Relaxed structures from a DFT study of an O vacancy near the interface of HfO2/SiO2 on Si0.75Ge0.25(001) strained to Si

They can include metastable forms and reference structures, such as a clean host or a free molecule. Learned potentials proposed many of the starting structures, and made any amorphous part.

A periodic cell (Ge22H4Hf33O129Si100, charge +2), relaxed in HSE06:
288
Lattice="10.8885 0 0 0 10.8885 0 1.0626 -0.3853 38.1647" pbc="T T T"
O 2.867 2.741 0.103
Si 4.065 3.843 0.228
O 8.341 8.114 0.163
Si 9.499 9.252 0.213
Si 1.618 1.726 0.33
Si 2.023 7.046 0.294
Si 4.096 9.371 0.272
Si 7.231 6.963 0.412
Si 7.522 1.785 0.489
Si 9.162 3.548 0.49
Ge 2.857 0.039 1.538
Si 0.274 8.125 1.501
Si 8.541 0.037 1.634
Si 5.702 2.762 1.608
Si 3.095 5.492 1.635
Ge 5.612 8.166 1.629
Ge 8.333 5.369 1.738
Ge 0.09 2.736 1.764
Si 4.327 1.357 2.929
Ge 1.586 4.194 2.989
Si 9.845 6.77 2.954
Si 1.552 9.505 2.964
Ge 7.049 9.598 2.961
Si 6.944 4.072 3.131
Si 4.366 6.787 3.104
Si 9.796 1.273 3.171
Ge 2.966 2.718 4.345
Ge 8.438 8.143 4.331
Si 5.647 0.028 4.359
Si 8.38 2.698 4.413
Si 0.235 5.491 4.425
Si 2.947 8.187 4.354
Si 5.686 5.459 4.504
Si 0.295 10.826 4.458
Si 7.011 1.353 5.733
Si 1.605 6.841 5.733
Si 4.326 9.532 5.748
Si 1.629 1.342 5.79
Si 4.295 4.092 5.767
Si 9.77 4.078 5.761
Si 7.082 6.814 5.808
Si 9.777 9.504 5.756
Ge 8.395 -0.008 7.11
Si 0.251 2.714 7.129
Ge 5.653 2.705 7.121
Ge 2.947 5.476 7.137
Ge 0.222 8.134 7.145
Si 5.698 8.182 7.139
Si 3.015 0.02 7.15
Si 8.452 5.457 7.151
Si 9.783 1.354 8.495
Si 1.586 4.087 8.506
Ge 7.044 4.101 8.519
Si 4.366 6.808 8.519
Ge 1.627 9.531 8.524
Si 7.049 9.523 8.53
Si 4.338 1.361 8.562
Si 9.772 6.783 8.571
Si 5.739 0.02 9.901
Si 11.099 -0.01 9.864
Ge 8.415 2.687 9.925
Si 2.995 2.795 9.863
Si 11.145 5.42 9.907
Si 5.672 5.454 9.913
Si 8.408 8.175 9.898
Ge 3.011 8.134 9.957
Si 1.592 1.406 11.084
Si 7.036 6.816 11.231
Si 4.348 4.105 11.332
Si 9.753 4.116 11.26
Si 1.626 6.711 11.318
Si 9.774 9.523 11.286
Si 4.408 9.573 11.254
Si 7.055 1.331 11.365
Ge 2.998 0.147 12.469
Ge 11.127 2.674 12.522
Si 11.151 8.119 12.593
Si 8.447 -0.027 12.724
Si 5.715 2.743 12.713
Ge 8.379 5.475 12.655
Ge 5.728 8.179 12.668
Si 3.015 5.444 12.764
Si 1.696 9.539 13.755
Si 4.378 1.337 14.041
Si 9.794 1.384 14.039
Ge 1.623 3.927 14.026
Si 9.841 6.804 14.034
Si 7.029 4.103 14.115
Si 4.304 6.913 14.139
Ge 7.148 9.505 14.202
Si 0.466 0.03 15.142
Si 3.44 8.884 15.189
Si 10.946 5.165 15.261
Si 5.249 10.438 15.257
Si 2.747 2.308 15.388
Si 8.695 2.98 15.353
Si 5.913 5.777 15.379
Si 8.304 7.833 15.486
O 9.795 4.113 15.837
O 7.165 6.733 15.844
O 1.863 0.867 15.957
H 0.757 5.835 16.379
O 11.183 10.167 16.642
H 5.427 -0.086 16.693
O 8.12 2.217 16.678
O 2.797 9.2 16.728
O 3.017 3.023 16.805
O 5.179 5.479 16.795
O 8.842 8.134 17.097
Si 1.83 10.41 17.158
O 6.389 3.588 18.033
Si 7.764 2.741 18.174
O 0.999 4.091 18.199
Si 5.32 4.786 18.237
O 9.936 5.956 18.191
Si 2.559 3.563 18.267
Si 9.189 7.311 18.384
O 2.117 -0.059 18.646
O 9.143 3.518 18.635
O 3.768 4.557 18.679
Si 10.434 4.482 18.852
O 7.343 1.557 19.154
O 2.685 2.371 19.31
O 6.023 5.669 19.395
O 8.83 7.836 19.81
Si 2.061 1.021 19.896
O 11.375 1.297 20.127
O 6.574 10.119 20.172
O 10.659 4.77 20.388
Si 7.43 0.598 20.453
O 9.034 0.328 20.581
Si 6.359 5.285 20.955
O 2.843 0.555 21.191
O 7.787 4.603 21.227
Si 10.273 1.072 21.27
O 5.209 4.285 21.533
Si 9.123 8.081 21.457
O 6.373 6.766 21.631
Hf 5.91 8.89 21.555
O 10.36 8.985 21.643
O 3.143 5.8 21.819
O 6.991 1.232 21.853
O 4.072 8.26 21.939
Hf 9.66 4.502 22.046
O 9.948 2.472 22.084
O 9.252 6.644 22.217
O 1.495 7.772 22.297
O 7.818 8.676 22.268
O 2.856 3.17 22.389
Si 3.839 4.439 22.359
Si 2.953 7.245 22.51
O 10.856 0.294 22.556
O 5.246 10.368 22.799
Hf 3.161 1.085 23.113
O 11.24 4.838 23.319
Hf 11.528 9.28 23.292
Hf 7.528 6.71 23.511
O 2.515 9.985 23.543
Hf 6.496 0.902 23.774
O 4.887 2.051 23.847
O 1.509 1.844 23.884
O 6.423 5.094 23.938
O 3.787 4.714 23.996
O 8.81 4.896 24.085
Hf 10.372 1.575 24.188
O 8.335 2.025 24.188
O 3.296 7.294 24.184
O 5.818 7.69 24.161
Hf 1.827 3.853 24.356
Hf 4.369 9.262 24.366
O 11.4 7.844 24.798
Hf 10.377 6.039 24.925
O 10.598 10.633 24.928
O 8.693 7.449 24.966
Hf 7.435 3.652 25.143
Hf 4.988 5.983 25.135
O 6.191 10.164 25.074
O 3.696 0.388 25.282
O 10.976 3.123 25.443
O 1.344 5.515 25.624
O 6.536 1.691 25.786
O 2.697 3.022 26.047
O 5.556 4.091 26.009
Hf 2.088 7.352 26.146
Hf 4.568 2.267 26.187
O 3.662 8.775 26.229
O 6.655 6.27 26.468
O 3.696 6.057 26.663
O 8.57 9.732 26.711
O 9.76 6.007 26.795
O 1.431 0.792 27.043
O 7.958 3.748 27.035
Hf 8.252 7.569 26.981
O 1.202 9.121 27.041
Hf 10.463 10.446 26.971
Hf 6.758 10.598 26.96
Hf 2.962 10.457 27.115
O 9.904 1.485 27.173
Hf 0.914 2.725 27.336
O 4.742 0.654 27.576
O 6.466 8.757 27.758
Hf 6.449 4.84 27.994
O 5.008 3.225 28.226
O 1.851 6.928 28.22
O 9.881 7.911 28.265
O 7.317 1.039 28.387
O 10.364 3.917 28.375
Hf 8.839 2.496 28.539
O 2.283 3.77 28.477
Hf 3.223 5.548 28.644
O 7.941 6.12 28.689
Hf 9.881 5.842 28.957
O 5.146 6.246 28.995
O 10.567 10.342 29.044
O 2.708 9.689 29.054
Hf 11.631 8.516 29.166
Hf 5.638 1.696 29.418
O 0.906 1.872 29.518
O 7.242 3.436 29.557
Hf 5.74 8.216 29.575
O 5.413 10.4 29.886
O 3.72 1.447 30.052
O 11.047 6.905 30.291
O 9.25 1.888 30.426
Hf 2.359 2.931 30.374
O 2.919 5.056 30.536
O 7.338 8.118 30.568
Hf 3.583 10.307 30.697
Hf 10.865 0.491 30.761
O 9.504 4.649 30.916
O 4.352 8.39 31.028
O 11.723 9.344 31.063
O 5.814 2.49 31.399
Hf 7.891 3.232 31.56
O 1.932 0.821 31.763
O 1.038 3.673 31.793
Si 10.556 4.47 32.122
Si 7.687 8.371 32.125
O 3.47 3.339 32.246
O 7.052 4.913 32.25
Hf 11.136 7.833 32.326
O 9.851 0.105 32.441
O 2.372 7.176 32.431
O 9.147 7.815 32.384
O 7.451 9.927 32.456
Hf 2.488 5.153 32.627
Si 4.807 2.568 32.684
O 7.767 1.683 32.773
O 11.216 5.775 32.787
O 3.203 9.806 32.841
O 4.246 1.08 33.041
O 6.474 7.574 32.952
Si 8.376 0.23 33.078
O 4.712 5.918 33.116
Hf 4.036 7.911 33.137
Si 2.736 0.443 33.151
O 9.754 3.545 33.22
Si 6.359 5.916 33.274
O 5.419 3.282 34.012
O 11.18 8.687 34.108
O 1.92 0.744 34.47
O 2.423 5.167 34.582
O 8.226 0.037 34.696
O 7.178 5.813 34.678
Si 9.974 3.392 34.882
O 3.401 7.576 34.983
O 11.5 2.842 35.224
O 8.787 2.46 35.415
O 9.624 4.868 35.423
O 9.259 7.428 35.419
O 3.478 2.505 35.493
Si 5.102 2.762 35.541
Si 10.752 8.102 35.539
Si 1.95 1.922 35.594
Si 8.487 6.022 35.627
Si 2.429 6.412 35.608
Si 7.793 1.207 35.718
O 6.184 1.538 35.678
O 11.817 6.944 35.898
O 5.441 3.759 36.788
O 10.819 9.178 36.784
O 1.87 1.232 37.056
O 2.849 5.843 37.074
O 7.885 5.949 37.132
O 8.123 0.747 37.222
H 5.812 9.557 37.232
H 10.72 3.604 37.34
O 4.042 7.891 37.976

A periodic cell (Ge22H4Hf33O129Si100, charge +1, net moment 1 μB), relaxed in HSE06:
288
Lattice="10.8885 0 0 0 10.8885 0 1.0626 -0.3853 38.1647" pbc="T T T"
O 2.869 2.752 0.111
Si 4.068 3.852 0.231
O 8.342 8.126 0.164
Si 9.5 9.264 0.21
Si 1.619 1.738 0.336
Si 2.024 7.057 0.295
Si 4.098 9.383 0.277
Si 7.229 6.977 0.412
Si 7.522 1.796 0.498
Si 9.162 3.558 0.497
Ge 2.857 0.049 1.542
Si 0.274 8.135 1.501
Si 8.543 0.046 1.636
Si 5.702 2.772 1.615
Si 3.096 5.502 1.636
Ge 5.613 8.178 1.634
Ge 8.331 5.381 1.737
Ge 0.091 2.747 1.77
Si 4.327 1.366 2.934
Ge 1.588 4.203 2.993
Si 9.844 6.78 2.954
Si 1.551 9.513 2.965
Ge 7.051 9.608 2.966
Si 6.945 4.083 3.134
Si 4.366 6.795 3.106
Si 9.796 1.281 3.174
Ge 2.966 2.726 4.349
Ge 8.438 8.15 4.335
Si 5.647 0.036 4.363
Si 8.379 2.707 4.414
Si 0.234 5.5 4.426
Si 2.946 8.194 4.356
Si 5.685 5.467 4.506
Si 0.295 10.833 4.46
Si 7.011 1.361 5.735
Si 1.604 6.849 5.734
Si 4.325 9.539 5.75
Si 1.628 1.348 5.792
Si 4.295 4.099 5.77
Si 9.77 4.085 5.763
Si 7.08 6.821 5.811
Si 9.779 9.511 5.758
Ge 8.394 -0.001 7.112
Si 0.249 2.718 7.13
Ge 5.652 2.712 7.124
Ge 2.946 5.483 7.138
Ge 0.222 8.141 7.148
Si 5.696 8.188 7.142
Si 3.012 0.024 7.152
Si 8.45 5.462 7.153
Si 9.782 1.359 8.498
Si 1.585 4.093 8.504
Ge 7.043 4.106 8.523
Si 4.364 6.813 8.523
Ge 1.627 9.535 8.53
Si 7.048 9.528 8.53
Si 4.336 1.364 8.562
Si 9.77 6.79 8.57
Si 5.737 0.022 9.9
Si 11.094 -0.01 9.866
Ge 8.413 2.69 9.93
Si 2.994 2.8 9.858
Si 11.142 5.424 9.903
Si 5.673 5.46 9.917
Si 8.404 8.178 9.899
Ge 3.011 8.137 9.964
Si 1.589 1.411 11.075
Si 7.035 6.822 11.238
Si 4.347 4.107 11.328
Si 9.748 4.126 11.258
Si 1.618 6.713 11.318
Si 9.767 9.523 11.29
Si 4.418 9.569 11.259
Si 7.052 1.329 11.365
Ge 3.001 0.152 12.454
Ge 11.122 2.679 12.509
Si 11.136 8.109 12.597
Si 8.428 -0.037 12.729
Si 5.714 2.745 12.71
Ge 8.386 5.489 12.663
Ge 5.741 8.187 12.687
Si 3.01 5.442 12.756
Si 1.692 9.542 13.724
Si 4.377 1.334 14.032
Si 9.782 1.391 14.016
Ge 1.615 3.927 14.014
Si 7.026 4.112 14.107
Si 9.825 6.818 14.063
Si 4.3 6.905 14.133
Ge 7.173 9.483 14.242
Si 0.46 0.039 15.102
Si 3.432 8.881 15.161
Si 5.248 10.431 15.243
Si 8.693 2.987 15.341
Si 10.951 5.172 15.261
Si 2.737 2.303 15.371
Si 5.909 5.779 15.385
Si 8.331 7.832 15.593
O 9.807 4.102 15.812
O 7.145 6.746 15.805
O 1.855 0.86 15.923
H 0.79 5.825 16.367
O 11.158 10.171 16.588
H 5.391 -0.086 16.681
O 8.103 2.229 16.657
O 2.773 9.181 16.692
O 2.999 3.022 16.782
O 5.182 5.461 16.798
O 8.863 8.139 17.115
Si 1.799 10.383 17.122
O 6.369 3.558 18.05
Si 7.771 2.745 18.165
Si 2.53 3.559 18.247
O 0.982 4.081 18.189
Si 5.305 4.763 18.241
O 9.938 5.963 18.163
Si 9.668 7.554 18.424
O 2.097 -0.08 18.604
O 9.138 3.517 18.622
O 3.745 4.542 18.662
Si 10.405 4.543 18.814
O 7.378 1.53 19.124
O 2.678 2.348 19.272
O 5.968 5.628 19.43
Si 2.047 1.001 19.844
O 8.817 7.754 19.829
O 11.367 1.276 20.101
O 6.58 10.103 20.149
Si 7.443 0.576 20.424
O 10.646 4.739 20.378
O 9.039 0.29 20.599
Si 6.345 5.223 20.964
O 2.839 0.516 21.13
O 7.772 4.545 21.246
Si 10.287 1.042 21.259
Si 9.105 8.01 21.418
Hf 5.938 8.821 21.489
O 5.21 4.206 21.556
O 6.336 6.687 21.677
O 10.314 8.936 21.724
O 6.991 1.229 21.816
O 3.168 5.758 21.844
Hf 9.654 4.479 22.016
O 4.1 8.227 22.049
O 9.959 2.434 22.088
O 9.243 6.593 22.25
O 1.503 7.718 22.309
O 7.789 8.603 22.26
O 2.828 3.133 22.367
Si 3.838 4.378 22.366
O 10.909 0.269 22.534
Si 2.957 7.193 22.544
O 5.326 10.283 22.765
Hf 3.104 1.023 23.048
O 11.231 4.816 23.316
Hf 11.516 9.23 23.294
Hf 7.521 6.648 23.521
O 2.518 9.942 23.493
Hf 6.526 0.851 23.721
O 4.862 1.968 23.786
O 1.513 1.817 23.89
O 3.794 4.62 24.015
O 6.42 5.014 23.989
O 8.805 4.866 24.114
Hf 10.371 1.541 24.161
O 8.346 1.983 24.181
O 3.292 7.218 24.215
O 5.822 7.614 24.227
Hf 1.795 3.834 24.347
Hf 4.387 9.187 24.311
O 11.406 7.824 24.823
Hf 10.375 6.028 24.914
O 10.589 10.604 24.921
O 8.683 7.439 24.967
O 6.165 10.154 25.074
O 3.657 0.349 25.222
Hf 7.445 3.611 25.189
Hf 4.991 5.916 25.165
O 10.958 3.082 25.436
O 1.334 5.486 25.625
O 6.535 1.672 25.724
Hf 4.504 2.198 25.918
O 2.671 3.005 26.053
O 5.538 4.012 26.097
Hf 2.105 7.317 26.178
O 3.661 8.777 26.202
O 6.662 6.253 26.495
O 3.706 6.03 26.678
O 8.559 9.761 26.703
O 9.748 5.99 26.788
Hf 6.77 -0.259 26.941
O 1.412 0.771 27.025
Hf 8.256 7.576 26.969
O 1.231 9.114 27.043
Hf 10.475 10.419 26.971
O 7.944 3.746 27.08
Hf 2.966 10.465 27.089
O 9.887 1.454 27.2
Hf 0.897 2.709 27.335
O 4.653 0.863 27.519
O 6.465 8.797 27.734
Hf 6.474 4.907 28.073
O 1.9 6.896 28.237
O 9.93 7.928 28.201
O 7.227 1.124 28.361
O 10.348 3.905 28.374
O 2.212 3.777 28.486
Hf 8.834 2.487 28.55
O 4.879 3.641 28.616
Hf 3.332 5.468 28.66
O 7.983 6.167 28.722
Hf 9.916 5.847 28.927
O 5.179 6.374 29.015
O 2.728 9.712 29.039
O 10.584 10.323 29.046
Hf 11.679 8.502 29.149
Hf 5.569 1.865 29.383
O 0.895 1.86 29.526
O 7.268 3.459 29.581
Hf 5.741 8.312 29.568
O 5.373 10.459 29.815
O 3.704 1.49 30.069
O 11.034 6.925 30.283
O 9.239 1.863 30.437
Hf 2.333 2.957 30.37
O 2.87 5.09 30.544
O 7.355 8.202 30.549
Hf 3.577 10.347 30.69
Hf 10.867 0.478 30.756
O 9.52 4.637 30.925
O 4.377 8.46 31.059
O 0.878 9.346 31.053
O 5.834 2.479 31.413
Hf 7.907 3.228 31.572
O 1.924 0.832 31.772
O 1.044 3.672 31.83
Si 10.564 4.48 32.136
Si 7.694 8.399 32.113
O 3.492 3.373 32.229
O 7.056 4.911 32.255
Hf 11.142 7.848 32.311
O 9.859 0.087 32.447
O 2.38 7.196 32.431
O 9.153 7.839 32.374
O 7.445 9.943 32.49
Hf 2.498 5.172 32.627
Si 4.81 2.583 32.681
O 7.794 1.696 32.809
O 11.223 5.795 32.784
O 6.487 7.58 32.927
O 3.197 9.825 32.864
O 4.232 1.105 33.05
Si 8.391 0.235 33.095
O 4.717 5.939 33.116
Hf 4.04 7.937 33.131
Si 2.726 0.458 33.157
O 9.759 3.566 33.243
Si 6.365 5.93 33.263
O 5.419 3.293 34.015
O 11.186 8.695 34.104
O 1.911 0.767 34.477
O 2.426 5.183 34.587
O 8.252 0.047 34.718
O 7.181 5.834 34.672
Si 9.977 3.412 34.9
O 3.408 7.594 34.987
O 11.503 2.865 35.246
O 8.793 2.478 35.44
O 9.624 4.887 35.442
O 9.262 7.445 35.42
O 3.482 2.517 35.505
Si 5.106 2.771 35.541
Si 10.758 8.116 35.535
Si 1.951 1.94 35.602
Si 8.485 6.042 35.627
Si 2.436 6.431 35.606
Si 7.801 1.22 35.726
O 6.191 1.548 35.678
O 11.823 6.961 35.905
O 5.447 3.764 36.793
O 10.819 9.192 36.783
O 1.872 1.244 37.063
O 2.854 5.857 37.074
O 7.875 5.974 37.13
O 8.117 0.758 37.233
H 5.814 9.568 37.237
H 10.723 3.613 37.348
O 4.044 7.903 37.982

A periodic cell (Ge22H4Hf33O129Si100), relaxed in HSE06:
288
Lattice="10.8885 0 0 0 10.8885 0 1.0626 -0.3853 38.1647" pbc="T T T"
O 2.83 2.742 0.11
Si 4.032 3.837 0.246
O 8.296 8.12 0.162
Si 9.463 9.25 0.226
Si 1.582 1.725 0.342
Si 1.982 7.044 0.304
Si 4.049 9.374 0.302
Si 7.189 6.967 0.419
Si 7.48 1.781 0.51
Si 9.113 3.544 0.514
Si 0.226 8.113 1.519
Ge 2.805 0.035 1.566
Si 5.654 2.748 1.632
Si 3.047 5.485 1.648
Ge 5.563 8.157 1.648
Si 8.49 0.027 1.651
Ge 10.932 2.725 1.777
Ge 8.277 5.367 1.754
Si 4.272 1.35 2.958
Ge 1.533 4.188 3.004
Si 9.788 6.764 2.975
Si 1.494 9.496 2.988
Ge 6.994 9.591 2.984
Si 4.31 6.778 3.125
Si 9.741 1.266 3.189
Si 6.889 4.066 3.153
Si 5.585 0.013 4.388
Ge 2.902 2.71 4.366
Si 8.32 2.686 4.437
Si 0.174 5.477 4.444
Ge 8.376 8.131 4.357
Si 2.885 8.172 4.382
Si 5.621 5.444 4.529
Si 0.229 10.814 4.484
Si 1.558 1.34 5.812
Si 6.948 1.34 5.761
Si 4.227 4.075 5.794
Si 9.707 4.068 5.788
Si 1.537 6.823 5.762
Si 7.014 6.803 5.834
Si 4.256 9.519 5.779
Si 9.711 9.49 5.784
Ge 8.322 -0.03 7.143
Si 2.934 0.012 7.172
Ge 5.579 2.685 7.15
Si 11.066 2.702 7.166
Ge 2.872 5.448 7.168
Si 8.381 5.442 7.177
Ge 11.035 8.114 7.176
Si 5.625 8.163 7.173
Si 9.703 1.339 8.527
Ge 6.967 4.088 8.543
Si 4.286 6.783 8.548
Ge 1.536 9.533 8.545
Si 4.259 1.338 8.593
Si 1.51 4.071 8.557
Si 9.688 6.768 8.609
Si 6.971 9.504 8.57
Si 5.65 -0.007 9.942
Si 10.995 -0.035 9.906
Si 2.915 2.758 9.907
Si 5.597 5.431 9.947
Ge 8.319 2.66 9.95
Si 11.063 5.415 9.953
Ge 2.93 8.137 9.954
Si 8.316 8.149 9.95
Si 1.519 1.348 11.123
Si 9.663 4.08 11.275
Si 1.532 6.771 11.331
Si 6.935 6.795 11.295
Si 4.336 9.518 11.293
Si 6.957 1.308 11.405
Si 4.281 4.074 11.363
Si 9.648 9.516 11.351
Ge 2.911 0.051 12.509
Ge 11.016 2.613 12.518
Ge 8.287 5.431 12.685
Si 2.958 5.501 12.704
Si 11.053 8.152 12.662
Si 8.279 -0.065 12.807
Si 5.618 2.687 12.781
Ge 5.631 8.151 12.77
Ge 1.543 4.014 13.844
Si 1.585 9.554 13.883
Si 9.722 1.29 14.041
Si 9.702 6.817 14.042
Si 4.242 1.258 14.079
Si 6.945 4.071 14.172
Si 4.187 6.875 14.223
Ge 6.98 9.475 14.377
Si 2.594 2.437 15.208
Si 10.911 5.189 15.161
Si 0.472 0.143 15.289
Si 8.704 2.955 15.303
Si 3.134 8.699 15.406
Si 4.969 10.342 15.432
Si 5.822 5.736 15.472
Si 8.248 7.791 15.631
O 1.504 1.333 15.726
O 9.799 4.105 15.736
O 7.054 6.716 15.923
H 0.806 5.788 16.259
O 3.053 3.242 16.539
O 8.255 2.196 16.677
O 11.051 10.217 16.684
H 5.22 -0.087 16.828
O 2.267 8.544 16.841
O 5.094 5.356 16.883
O 8.979 8.041 17.085
Si 1.013 9.226 17.684
O 6.528 3.531 18.027
Si 2.609 3.271 18.088
Si 7.96 2.789 18.15
O 1.138 3.96 18.25
O 10.391 6.087 18.206
Si 5.329 4.579 18.271
Si 10.046 7.681 18.284
O 2.596 1.748 18.616
O 9.264 3.683 18.557
O 3.879 4.032 18.782
Si 10.616 4.585 18.803
O 1.696 10.123 18.878
O 7.657 1.591 19.166
O 5.922 5.527 19.441
Si 1.948 0.669 19.617
O 9.278 7.905 19.742
O 11.38 1.288 20.013
O 6.665 10.163 20.111
Si 7.554 0.609 20.431
O 10.771 4.728 20.391
O 9.112 0.234 20.746
O 2.853 0.55 20.949
Si 6.384 5.188 20.957
Si 10.398 1.048 21.247
O 7.832 4.548 21.236
Si 9.261 8.035 21.36
Hf 6.009 8.829 21.404
O 5.284 4.171 21.606
O 6.376 6.671 21.631
O 7.029 1.303 21.78
O 3.258 5.794 21.816
O 10.355 9.001 21.898
Hf 9.727 4.49 21.979
O 4.173 8.257 21.998
O 10.045 2.434 22.08
O 7.865 8.564 22.11
O 9.334 6.597 22.167
O 2.843 3.179 22.278
Si 3.88 4.396 22.335
O 1.584 7.756 22.309
O 11.15 0.336 22.495
Si 3.043 7.229 22.517
O 5.483 10.25 22.722
Hf 3.091 1.081 22.844
O 11.291 4.837 23.31
Hf 0.751 9.28 23.331
Hf 7.59 6.661 23.443
O 2.658 10.008 23.432
Hf 6.577 0.882 23.663
O 4.846 1.91 23.703
O 1.618 1.868 23.901
O 3.843 4.615 23.991
O 6.486 5.038 23.97
Hf 10.46 1.582 24.123
O 8.868 4.898 24.078
O 8.423 1.998 24.166
O 3.378 7.244 24.188
O 5.906 7.63 24.192
Hf 1.855 3.872 24.348
Hf 4.476 9.231 24.291
O 11.489 7.857 24.835
O 10.677 -0.243 24.896
Hf 10.436 6.065 24.881
O 8.739 7.46 24.915
O 6.239 10.184 25.048
Hf 5.059 5.941 25.136
Hf 7.508 3.634 25.166
O 3.732 0.33 25.283
O 11.012 3.093 25.425
O 1.384 5.512 25.619
O 6.564 1.716 25.653
Hf 4.527 2.193 25.85
O 2.72 3.042 26.063
O 5.593 4.03 26.074
Hf 2.181 7.336 26.181
O 3.732 8.784 26.191
O 6.707 6.293 26.479
O 3.77 6.037 26.661
O 8.632 9.785 26.666
O 9.787 6.015 26.751
Hf 6.851 -0.227 26.906
Hf 8.316 7.597 26.923
O 1.48 0.79 27.033
O 1.305 9.14 27.044
Hf 10.551 10.446 26.954
O 7.995 3.771 27.061
Hf 3.043 10.482 27.093
O 9.946 1.472 27.203
Hf 0.952 2.726 27.327
O 4.71 0.94 27.521
O 6.527 8.85 27.718
Hf 6.52 4.939 28.043
O 1.961 6.915 28.23
O 9.992 7.946 28.171
O 7.275 1.163 28.325
O 10.395 3.934 28.356
Hf 8.885 2.517 28.537
O 2.249 3.798 28.488
O 4.917 3.711 28.624
Hf 3.396 5.477 28.652
O 8.033 6.193 28.693
Hf 9.963 5.875 28.9
O 5.229 6.419 28.998
O 10.633 10.34 29.027
Hf 0.843 8.521 29.144
O 2.785 9.722 29.061
Hf 5.604 1.905 29.346
O 0.923 1.883 29.521
Hf 5.784 8.35 29.548
O 7.304 3.479 29.561
O 5.425 10.5 29.803
O 3.743 1.524 30.056
O 11.07 6.943 30.27
O 9.269 1.879 30.423
Hf 2.363 2.979 30.365
O 2.911 5.113 30.536
O 7.39 8.215 30.536
Hf 10.898 0.493 30.744
Hf 3.641 10.384 30.693
O 9.545 4.654 30.915
O 4.443 8.499 31.067
O 0.884 9.364 31.051
O 5.858 2.51 31.4
Hf 7.93 3.246 31.555
O 1.951 0.851 31.756
O 1.068 3.696 31.82
Si 10.585 4.499 32.129
Si 7.718 8.411 32.102
O 3.511 3.39 32.226
O 7.078 4.927 32.245
Hf 11.161 7.87 32.309
O 9.883 0.108 32.437
O 2.404 7.221 32.417
O 9.175 7.848 32.365
O 7.472 9.956 32.475
Hf 2.521 5.193 32.613
Si 4.834 2.603 32.67
O 7.815 1.711 32.789
O 11.245 5.815 32.775
O 6.515 7.593 32.92
O 3.216 9.842 32.861
O 4.255 1.118 33.023
Si 8.414 0.253 33.082
Si 2.745 0.476 33.146
O 4.737 5.957 33.101
Hf 4.061 7.956 33.126
O 9.78 3.584 33.236
Si 6.384 5.944 33.252
O 5.425 3.306 34.016
O 11.183 8.711 34.107
O 1.919 0.782 34.459
O 2.446 5.197 34.573
O 8.265 0.061 34.703
O 7.187 5.839 34.666
Si 9.984 3.422 34.895
O 3.424 7.602 34.981
O 11.509 2.875 35.242
O 8.797 2.486 35.424
O 9.627 4.894 35.441
O 9.263 7.446 35.417
O 3.484 2.516 35.497
Si 5.108 2.775 35.54
Si 10.756 8.122 35.537
Si 1.952 1.943 35.599
Si 8.484 6.045 35.63
Si 2.447 6.44 35.6
Si 7.806 1.228 35.717
O 6.196 1.553 35.66
O 11.831 6.97 35.883
O 5.433 3.75 36.807
O 10.804 9.18 36.798
O 1.859 1.237 37.051
O 2.841 5.855 37.068
O 7.86 5.969 37.125
O 8.108 0.763 37.223
H 5.765 9.564 37.262
H 10.664 3.59 37.357
O 3.99 7.901 37.996
